Calculated properties

Crystal; Symmetry; Method; Maximum local moment m_max [μB]; Magnetization [T]; min(E_non-FM) − EFM [meV per magnetic atom]
Mn₂ThO₆; P3̄1m; r²SCAN+U; 2.58; 0.00; -7